Computed values

compound	space group	case	method	remark	PL FWHM (0 K, electron capture, initial charge +2) [eV]	emission FWHM at 0 K for hole capture in charge state +1 [eV]
alpha-Al2O3	R-3c	P_O center, total spin moment of 1 μB in the +2 charge state and 0 μB in the +1 charge state, with a metastable structure in the +1 charge state	HISS	one charge is never the lowest (negative U); such values missed their lab check	0.75	0.67